First-principles data

hydroxylated monoclinic HfO2(-111) surface (2.3 terminal OH/nm², 2.3 bridging OH/nm²), surface Hf atom (bonded to 7 O; 1.8 Å below the adsorbate-free surface's top heavy atom) beside intact adsorbed TaCl5, coverage 0.76 per nm² by r2SCAN on r2SCAN+rVV10 geometries (remark: a bond of the surface opens) => net Bader charge of the hafnium atom in the ground state 2.67 e, Bader charge on core-ionised Hf, counting the hole's positive charge 2.82 e